Calculated properties

crystal; symmetry; system; functional; result
Th2B2O7 (010); P-1, #2; against: SiC; HSE06, as a correction to r2SCAN; "ionisation energy by HSE06 7.47 eV; electron affinity by HSE06 1.13 eV"
MgPb2CaTe2O12 (0001); P-3, #147; against: water; HSE06, with the vacuum from r2SCAN+rVV10; "ionisation energy by HSE06 10.16 eV; electron affinity by HSE06 7.03 eV"
Ta2HfMgO8 (010); C2/c, #15; against: SiC; HSE06, as a correction to r2SCAN; "ionisation energy by HSE06 8.43 eV; electron affinity by HSE06 2.51 eV"
InClF2 (010); Cmcm, #63; -; HSE06, as a correction to r2SCAN+rVV10; "ionisation energy by HSE06 9.22 eV; electron affinity by HSE06 at the most stable face 4.55 eV"